DFT results

r2SCAN meta-GGA gives He bound to a monovacancy in Cu in #225 (He adjacent to 12 Cu) a smallest ħω of the three localized He modes in a rigid host lattice of 47 meV, a ħω_2 of He in the frozen host (ω1 ≤ ω2 ≤ ω3) of 47 meV and a highest vibrational mode energy ħω of He (host atoms fixed) of 47 meV.